We ran ωB97M-V/SMD//B3LYP-D4 on the GeH$_2$(GeH$_3$)-H germanium model cluster with its Ge-H bond oxidized by H$_2$O$_2$ + NH$_3$ in aqueous solution (3 further explicit waters, etchant at 1 mol/L, its parts already together, one-step oxidation) (remark: this method missed its lab check) and found that its Gibbs energy of the reactant complex relative to the separated reactants (25 °C) is 27.4 kJ/mol and its Gibbs energy of the product complex relative to the separated reactants (25 °C) is -330.5 kJ/mol. When methyl alcohol adsorbed on a bare (110)-oriented IrO$_2$ substrate (coverage 0.83 per nm², intact) is calculated with rev-vdW-DF2 (remark: the thin slab distorts), the shortest bond from adsorbate O to surface Ir is 2.09 Å. When a Sc-for-Cd substitution ($\mathrm{Sc_{Cd}}$) in ordered Mg$_{0.75}$Cd$_{0.25}$Te (space group P-43m) (an ordered alloy, with the pure elements as reservoirs) is calculated with r2SCAN+rVV10 with HSE06 band edges (remark: not checked against measurements), the formation energy with Fermi level in mid gap is -1.30 eV and the most stable charge with Fermi level in mid gap is 1 e. When an N atom (bonded to 2 C and Si, and to Ti of the surface) of intact adsorbed SiMe3(NMe2) on bare, unpassivated (101) surface of the anatase polymorph of TiO$_2$ (coverage 0.86 per nm²) is calculated with HSE06 ΔSCF on r2SCAN+rVV10 geometries (remark: its lab check passed, but had no case like this), the core-level N 1s binding energy (from the vacuum level of the adsorbate-free surface, calibrated to one measured line) is 404.40 eV. When Zr(N(CH3)2)3Cp adsorbed on Si-terminated ZrSi2(021) (axes c < a < b) is calculated with r2SCAN+rVV10//rev-vdW-DF2 (remark: the same calculation in rev-vdW-DF2 missed its lab check on binding energies), the harmonic free energy of adsorption at 10 Pa (200 °C) is 0.17 eV, the harmonic free energy of adsorption at 10 Pa (300 °C) is 0.51 eV and the harmonic free energy of adsorption at 10 Pa (400 °C) is 0.84 eV. We ran HSE06-D3(BJ)//r2SCAN+rVV10 on the reaction Li* + F* + THF(g) → Li vacancy + LiF(THF)(g) at a top Li atom (originally bonded to 5 F) on LiF(100) (1.18 nm² cell) (remark: not checked against measurements) and found that its overall reaction energy per atom removed is 3.32 eV. When the reaction I* + H* → HI(g) (recombinative desorption) at two neighbouring top atoms (Si-I and Ge-H) on otherwise H-covered Si(111) (1.15 nm² cell) is calculated with r2SCAN+rVV10 (remark: not checked against measurements), the reaction energy (to the separated products) is 3.05 eV. When an O atom (bonded to 3 In and 1 Zn; 3.35 Å from the defect) at an O vacancy (charge 0; the missing O was bonded to 2 In, 1 Ga and 1 Zn; nearest metals In at 1.7 Å, Ga at 1.8 Å, In at 2.7 Å, Zn at 2.7 Å and Ga at 3.6 Å) in amorphous In-Ga-Zn oxide (In:Ga:Zn = 3:1:2) is calculated with HSE06 on r2SCAN geometries (remark: such values missed their lab check; a learned potential made the glass), the quadrupole coupling C_Q of ¹⁷O is -2.32 MHz. When one N2 molecule in non-crystalline SnO$_2$ is calculated with rev-vdW-DF2 on r2SCAN+rVV10 geometries (remark: not checked against measurements; a learned potential made the glass; for the intact gas, which may also react with the glass), the solution energy at the lowest site (from the free gas, negative if bound, median over 5 cells) is 1.99 eV. When the O–Ca complex ($\mathrm{O_{N}}$–$\mathrm{Ca_{Al}}$) in aluminium nitride (in its lowest form at each charge) is calculated with r2SCAN (remark: not checked against measurements), the lowest principal value of the elastic dipole (positive if it expands the crystal) (charge 0) is 9.4 eV, the middle principal value of the elastic dipole (positive if it expands the crystal) (charge 0) is 13.8 eV and the highest principal value of the elastic dipole (positive if it expands the crystal) (charge 0) is 17.8 eV. We ran HSE06 on r2SCAN geometries on a Zn atom (bonded to 4 O at 1.94 to 2.02 Å) in amorphous Ga-Zn oxide (Ga:Zn = 1:2) (defect-free, quenched sample 4) (remark: such values missed their lab check; a learned potential made the glass; the sign means little, as η is near 1) and found that its quadrupole coupling C_Q of ⁶⁷Zn is -15.7 MHz. We ran HSE06 on r2SCAN geometries on a Zn atom (bonded to 4 O; 3.93 Å from the defect) at interstitial H (charge -1; as a hydroxyl; nearest metals Zn at 2.6 Å, Zn at 2.7 Å, Zn at 2.9 Å, Ga at 3.0 Å and In at 3.2 Å) in amorphous 1:3:6 indium-gallium-zinc oxide (remark: such values missed their lab check; a learned potential made the glass; it may ionize in a larger cell; metals trap two of the electrons, and in HSE06 such forms are almost never as stable as charge +1) and found that its quadrupole coupling C_Q of ⁶⁷Zn is 29.9 MHz. When the first intermediate in the aqueous cleavage of the Ge-Ge bond of Ge(OGeH3)(GeH3)2-GeH3 (a cluster model of germanium under its native oxide) by water (3 further explicit waters, in pure water, associative path; at this point: adduct) is calculated with B3LYP-D4/C-PCM, the Ge-Ge distance (bond to the leaving group) is 2.600 Å. When Mo–Cl bond cleavage in MoCl* on Si-terminated Mo$_3$Si(110) precovered to 5.9 O per nm² (1.35 nm² cell) is calculated with r2SCAN+rVV10//rev-vdW-DF2 (remark: the same calculation in rev-vdW-DF2 missed its lab check on clean surfaces' barriers; the barrier may be too high, as the path starts above the reactants' lowest state; the layer rearranges into a higher form than its reference, and a lower one may exist), the activation barrier from the adsorbed reactant is 1.18 eV and the energy of the transition state less that on the clean surface, both relative to the gas is -0.18 eV. We ran rev-vdW-DF2 on the reaction 1/2 [RhCl(CO)2]2(g) + 1/2 chd(g) → Rh(s) + 1/2 C6H6(g) + 2 CO(g) + HCl(g) (chd: 1,3-cyclohexadiene) (remark: this method missed its lab check, putting depositions too far uphill) and found that its reaction free energy with each gas at 1 bar (200 °C) is -0.27 eV and its reaction free energy with each gas at 1 bar (300 °C) is -0.60 eV. When Nb on Hf's site next to interstitial N in monoclinic HfO2 (space group P21/c) (charge -1, spin 1/2, about C1 symmetry, nucleus: Hf with 7 O at 2.02 to 2.28 Å, 3.28 Å from the atom with the most spin) is calculated with DD-PBE0 on HSE06 geometries (remark: this charge is never the stable one), the net spin on the atom (in its Voronoi cell) is 0.000 electrons. When vacancy-assisted Mn migration in zirconium boride (space group P6/mmm) (on Zr's site, paired with a vacancy of Zr) is calculated with PBEsol on r2SCAN geometries (remark: not checked against measurements; may not be converged with the cell's size), the solute-vacancy binding energy (positive if they attract) is 0.05 eV. When perovskite BaTiO$_3$ with 2 substitutional Na_Ba and 1 V_O in 8 formula units (lowest arrangement found, stress-free, space group Pm) is calculated with r2SCAN+rVV10 (remark: not checked against measurements), the largest displacement of O from its ideal site is 0.20 Å. When one impact of a neutral 25 eV Ar atom on β-phase Si$_3$N$_4$(0001), clean and reconstructed (incident along the normal, aimed at a point 0.1 Å from the middle of the widest gap between the top atoms, on a line that passes 0.24 Å from N 1.7 Å below the top and 1.54 Å from Si 1.9 Å below the top, slab at 0 K, depths below the host's highest atom, negative above it) is calculated with r2SCAN molecular dynamics (remark: one trajectory, not a mean), the gain in potential energy (at 243.5 fs) is 4.64 eV. When MoOCl$_4$* + B* → MoOCl$_3$* + BCl* over Mo(321) at an B precoverage of 16.2 per nm² (1.11 nm² cell) is calculated with optB88-vdW//rev-vdW-DF2 (remark: the same calculation in rev-vdW-DF2 missed its lab check on clean surfaces' barriers; the surface itself rearranges; the search may have missed a lower arrangement of the layer; the clean surface's value is doubtful), the energy of the transition state less that on the clean surface, both relative to the gas is 2.86 eV. When an In vacancy near the interface of pseudomorphic In0.5Ga0.5As on InP(001) (8.1 Å into the In0.5Ga0.5As from interface 1, at a site bonded to 4 As) is calculated with r2SCAN (remark: one site in one model; the same calculation in HSE06 missed its lab check), the effective correlation energy U (charge -2) is 0.22 eV. When the 0/−1 couple [TiOCl$_2$(H$_2$O)$_3$]/[TiCl$_2$(OH)$_2$(H$_2$O)$_2$]⁻ in water is calculated with ωB97M-V/SMD//B3LYP-D4 with 12 explicit outer waters (remark: the method's mean absolute error on like measurements is 0.19 V), the standard reduction potential vs SHE is -0.29 V. We ran r2SCAN on a Ga atom (with a share of the trapped electrons; neighbours O at 1.86, 1.89 and 1.90 Å; nearest metal In at 2.62 Å; 4.11 Å from the defect) at interstitial H (charge -1; as a hydroxyl; nearest metals Ga at 2.3 Å, Ga at 2.7 Å, Ga at 2.7 Å, Ga at 2.7 Å and In at 2.8 Å) in amorphous In-Ga oxide (In:Ga = 1:5) (remark: a learned potential made the glass; metals trap two of the electrons, and in HSE06 such forms are almost never as stable as charge +1; includes a lasting rearrangement of the glass) and found that its gain of s electrons in the atom's sphere (relative to the same atom without the defect) is 0.09. When the gas-phase ligand exchange Co(Me-amd)2 + Zn(C2H5)2 → Co(Me-amd)(C2H5) + Zn(Me-amd)(C2H5) (Me-amd: N,N'-dimethylacetamidinate) is calculated with collision-limit rate theory on r2SCAN-D4//ωB97X-D3(BJ) (remark: not checked against measurements; no saddle was found, and the real rate may be far lower; a ground state's spin is unsure), the log10 of an upper bound on the rate constant in cm³ molecule⁻¹ s⁻¹ (100 °C, high-pressure limit) is -16.3, the log10 of an upper bound on the rate constant in cm³ molecule⁻¹ s⁻¹ (200 °C, high-pressure limit) is -14.6, the log10 of an upper bound on the rate constant in cm³ molecule⁻¹ s⁻¹ (300 °C, high-pressure limit) is -13.5 and the log10 of an upper bound on the rate constant in cm³ molecule⁻¹ s⁻¹ (400 °C, high-pressure limit) is -12.7.